Computed values

Sc2GeO5 in Cmc21 by HSE12 -> lowest optical-branch frequency at the BZ center (negative for an imaginary mode) 71.01 cm-1
rhombohedral In$_{2}$SnSe$_{2}$Te$_{2}$ in R3m, no. 160 by r2SCAN+rVV10 -> ΔE$_{f}$ -0.5 eV per atom
orthorhombic CsH$_{2}$I in Pmmn, no. 59, (001) biaxial strain, ε = +2.4% by DFT (LDA) -> E(ε) − E(0) 2.526 meV per atom, mean in-plane normal stress in the tension-positive convention 0.575 GPa
tetragonal Mg$_{2}$NaCsP$_{2}$ in P4mm, no. 99 by DFT-PBEsol -> D$_{calc}$ 2.803 g cm⁻³, ⟨d$_{NN}$⟩ 2.852 angstrom, unit-cell edge length a 4.354 angstrom, c lattice constant 8.327 angstrom, average nearest-neighbor distance at the 13-coordinate Cs site 3.844 angstrom
CdHg4Se3Te2 in Imm2 by r2SCAN+rVV10 -> calculated VBM–CBM gap 0.0 eV
tetragonal RhVTa$_{2}$ in P4/mmm, no. 123 by DFT-PBEsol -> bulk modulus B$_{0}$ 234 GPa
monoclinic Cd$_{2}$Li$_{2}$RbKO$_{4}$ in Cm, no. 8 by vdW-DF-cx -> electron effective mass 0.28 m0
rhombohedral Zn$_{2}$Cd$_{3}$S$_{4}$Se in R3m, no. 160 by MACE-MPA-0 (machine-learned potential) (remark: without LO-TO splitting) -> maximum zone-center phonon frequency (no LO-TO splitting) 306 cm-1
rhombohedral Ag$_{3}$K$_{3}$P$_{2}$ in R$\bar{3}$m, no. 166 by DFT-r2SCAN -> lowest optical-branch frequency at the BZ center (negative for an imaginary mode) 66.31 cm-1, average high-frequency dielectric constant 6.823, direction-averaged n(0) 2.612
trigonal ZrKCsF$_{6}$ in P312, no. 149, (10$\bar{1}$0) biaxial strain, ε = -4.5% by DFT-HSE06 -> calculated VBM–CBM gap 8.9 eV
tetragonal SnCu$_{2}$Au$_{2}$Sb in I4mm, no. 107, (001) biaxial strain, ε = +1% by DFT-r2SCAN -> density of states within about 0.2 eV of the Fermi energy 0.281 states/eV per atom, mean in-plane normal stress in the tension-positive convention 0.904 GPa
rhombohedral ordered CdSe$_{0.6}$Te$_{0.4}$ in R3m, no. 160 by MACE-MPA-0 (machine-learned potential) (remark: without LO-TO splitting) -> maximum zone-center phonon frequency (no LO-TO splitting) 179 cm-1